Simulation summary

| Formula | Symmetry | Method | Result | experiment |
|---|---|---|---|---|
| ZrTiO4 | I41/amd | PBEsol | density 4.605 g/cc; mean nearest-neighbor separation 1.850 Å; unit-cell parameter a 6.791 Å; cell parameter along the c axis 6.352 Å; average of the 8 shortest interatomic distances from the Zr site 2.232 Å | ZrTiO4 (orthorhombic, Pbcn): density = 5.15 g/cm³ (theoretical density from unit cell) |
| tetragonal BaHf₂O₆Sr | P4/mmm | PBEsol | density 8.019 g/cc; mean nearest-neighbor separation 2.224 Å; unit-cell parameter a 4.125 Å; cell parameter along the c axis 8.249 Å; average of the 12 shortest interatomic distances from the Ba site 2.943 Å | - |